Q: What does WC give for a (0001) slab of α-Co (P63/mmc, #194) (17.8 Å thin film)?
A: The density of electronic states g(E) within roughly 0.2 eV on either side of the Fermi level is 0.858 states/eV per atom, the near-E_F spin polarization is -62.58 % and the maximum local spin moment is 1.729 μ_B.